| crystal | space group | measured | theory | result |
|---|---|---|---|---|
| SrCo2V2O8 | I41cd | - | r2SCAN+U | strontium electric field gradient (Vzz) 2.40 ×10²¹ V/m²; asymmetry parameter of the electric field gradient at Sr 0.66; magnitude of the Sr quadrupole coupling constant 17.7 MHz; Sr NQR frequency ν_NQR (highest line) 2.85 MHz; cobalt electric field gradient (Vzz) 10.2 ×10²¹ V/m²; asymmetry parameter of the electric field gradient at Co 0.17 |
| CrP4O12 | P2_1, No. 4 | - | r2SCAN+U | site-resolved magnetic moment (Cr) 1.85 μB |
| FeCu3O6 | Cmmm, No. 65 | - | r2SCAN+U | mean atomic volume 10 Å^3/atom |
| Ni2CuCaBa2F14 | Cc, No. 9 | - | r2SCAN+U | formation enthalpy -3.0 eV atom⁻¹ |
| NiSi2 | Cmce | NiSi2 (Fm-3m): formation enthalpy = -86.5 kJ/mol (298 K) | r²SCAN | formation enthalpy -0.3 eV atom⁻¹ |
| InOF | Pbcm | - | r2SCAN + SOC | SOC-induced valence-band spin splitting 0.00 meV; k-linear spin-splitting coefficient of the valence band 0.00 eV Å; magnitude of the conduction-band spin splitting 0.00 meV; spin-splitting coefficient α for conduction electrons 0.00 eV Å |
| GaHfCl5 | C2/c | - | r2SCAN+rVV10 | E(VB) − E(VB−1) 0.00 eV |
| ordered LiI0.75Br0.25 | Pmn2_1, No. 31 | - | r2SCAN+rVV10 | E(VB) − E(VB−1) 0.00 eV |